Simulation summary

monoclinic Pb2O3 (dilead trioxide) (space group No. 14) by r²SCAN → density 9.82 g/cm³, energy above competing phases 9 meV/atom, cohesive energy 3.93 eV/atom; vs measured: density = 10.05 g/cm³ (298 K)
RbKBeSiSe4 (space group F222) by r²SCAN+rVV10 → density 3.59 g/cm³, energy above competing phases 3 meV/atom, cohesive energy 3.75 eV/atom
orthorhombic TiWBC(010) surface (space group No. 63) by r²SCAN → surface energy 1.81 J/m2
monoclinic AgCd3InTeSe4(510) surface (space group No. 8) by r²SCAN+rVV10 → surface energy 0.45 J/m2